Q: What does harmonic transition-state theory on RPBE//rev-vdW-DF2 give for the reaction H2* → 2 H* on Mo(110) precovered with 2.3 (EtCp) per nm² (1.75 nm² cell) (remark: the saddle has no imaginary mode on a rigid slab; the saddle is mainly another motion than the bond's breaking)?
A: The log10 of the reverse rate constant in s⁻¹ at 300 °C, per site at unit coverages is 3.5 and the log10 of the reactive sticking probability at 300 °C, assuming no blocking by the layer is -4.9.

Q: What does harmonic transition-state theory on RPBE//rev-vdW-DF2 give for the reaction Ru(CH3CH)Cp(CO)2* → RuCp(CO)2* + CH3CH* on Ru(10-15) (remark: an adsorbate's ring lies on the surface, and has nearly left its metal)?
A: The log10 of the reverse rate constant in s⁻¹ at 300 °C, per site at unit coverages is -4.6.